The etch step (*Si)3SiCl + HF(g) → (*Si)2SiClF + *SiH (HF breaking the Si-Si back bond) on Si(111) with every top Si atom bearing a single Cl (1.15 nm² supercell) was studied in rev-vdW-DF2//r2SCAN+rVV10 (remark: not checked against measurements), where its adsorption energy before reaction (negative if bound) equals -0.13 eV.